Calculated properties

the reaction Ru(dmbd)(CO)3* → Ru(CO)3* + dmbd* on Ru(10-15) precovered with 1.2 dmbd per nm² (1.69 nm² cell, dmbd: 2,3-dimethylbutadiene) was studied in rev-vdW-DF2, where its Ru-C distance in the transition state (breaking bond) equals 3.16 Å, its magnitude of the transition state's imaginary frequency (rigid slab) equals 70 cm-1, its net Bader charge on the adsorbate in the transition state equals -1.67 e and its zero-point correction to the forward barrier equals -0.03 eV.
Within rev-vdW-DF2, the reaction Ru(chd)(CO)3* → Ru(CO)3* + chd* on Al-terminated RuAl(100) precovered with 1.2 chd per nm² (1.61 nm² cell, chd: 1,3-cyclohexadiene) (remark: a lower path may have been missed; DFT didn't follow the whole path) is found to have a Ru-C distance in the transition state (breaking bond) of 2.13 Å, a magnitude of the transition state's imaginary frequency (rigid slab) of 148 cm-1, a net Bader charge on the adsorbate in the transition state of -1.90 e and a zero-point correction to the forward barrier of -0.06 eV.